First-principles data

Within r²SCAN, TaAu4Zn5 [P4/mmm, #123] is found to have a 400–700 nm absorption cross section per volume of a sphere in water in the small-particle limit of 16 μm²/μm³ and a 700–1350 nm absorption cross section per volume of a sphere in water in the small-particle limit of 3.8 μm²/μm³.

Within r²SCAN, Rh4ZnAl5 [P4/mmm, #123] is found to have a Rh–Al nearest-neighbor distance of 2.54 angstrom and a Zn–Al nearest-neighbor distance of 2.66 angstrom.

Within r²SCAN, CeMg2P2 [P-3m1, #164] is found to have an E_form of -1.11 eV/atom.

RbLi2(BH4)3 [P6222, #180] was studied in r²SCAN, where its energy separation between the two highest valence bands equals 0.00 eV.

C15H15FN2O3 [P-1, #2] was studied in r²SCAN+rVV10, where its electron effective mass me* along the a direction equals 2.4 mₑ.

MgVPt6 [P4/mmm, #123] was studied in r²SCAN, where its B0 equals 231 GPa.

Within r²SCAN+U, V3Mo(PO4)6 [P1, #1] is found to have an electron effective mass mn* (density of states) of 6.1 mₑ, an electron effective density of states (Nc) at 300 K of 3.8e+20 cm⁻³, an energy distance to the next-lowest conduction band with the same spin orientation of 0.01 eV, an energy separation to the opposite-spin conduction band minimum of 0.19 eV, a hole effective mass of 11 mₑ and a DOS effective mass m*_DOS (holes) of 5.7 mₑ.

Ca5LaMg4 [P4/mmm, #123] was studied in r²SCAN, where its shear modulus equals 15.2 GPa, its E-modulus equals 37.7 GPa, its Poisson's ratio ν equals 0.24, its mass per unit volume equals 2.17 g/cm3, its bulk modulus (K) equals 24.5 GPa and its A^U equals 1.9.